Simulation summary

r²SCAN predicts that a Zn atom (bonded to 4 O; 3.09 Å from the defect) at interstitial H (charge +1; as a hydroxyl; nearest metals Ga at 2.5 Å, Zn at 2.6 Å, Zn at 2.7 Å, In at 2.7 Å and Zn at 3.1 Å) in amorphous InGaZnO$_4$ (remark: such values missed their lab check; a learned potential made the glass) has a nuclear quadrupole coupling constant C_Q of ⁶⁷Zn of 17.2 MHz and an electric field gradient asymmetry parameter of 0.44.
rev-vdW-DF2//r2SCAN+rVV10 predicts that PH$_3$ on am-HfO$_2$ with a surface OH concentration of 6.7×10¹⁴ cm⁻² (coverage 0.84 per nm², intact) (remark: not checked against measurements; one small patch, and a learned potential made the glass) has an adsorption energy E$_{ads}$ (negative = exothermic) of -0.50 eV.
HSE gives Si-site C in alpha-quartz O$_2$Si (charge -1, spin 1/2, about C1 symmetry, nucleus: O with 1 C at 1.36 Å and 1 Si at 1.63 Å, 1.36 Å from the atom with the most spin, the lower in isotropic coupling's size of 2 such) (remark: this charge is never the stable one) a site-projected net spin of p character (PAW sphere) of 0.068 electrons.
harmonic transition-state theory on RPBE//rev-vdW-DF2 predicts that the decomposition of surface-bound CH$_2$C(C)C to surface-bound CHC(C)C and hydrogen adatom on Ru(10$\bar{1}$5) has a log10 of the rate constant of the forward reaction in s⁻¹ at 200 °C of 2.0, a log10 of the rate constant of the forward reaction in s⁻¹ at 300 °C of 4.0, a log10 of the rate constant of the forward reaction in s⁻¹ at 400 °C of 5.4 and a log10 of the reverse rate constant in s⁻¹ at 300 °C, per site at unit coverages of 8.4.